* amorphous SiO2 with 4.1 OH per nm², C atom (in a molecule with no bond to the surface; bonded to 2 H and 2 C; one of 2 alike) of intact adsorbed BuOH, coverage 0.69 per nm²: PBEsol ΔSCF on r2SCAN+rVV10 geometries (remark: not checked against measurements; one small patch, and a learned potential made the glass; the surface is metastable, as it has a lower form) core-level C 1s binding-energy shift (relative to C bonded to 2 H and 2 C in gaseous BuOH, 1.52 and 1.52 Å from its heavy neighbours) -0.75 eV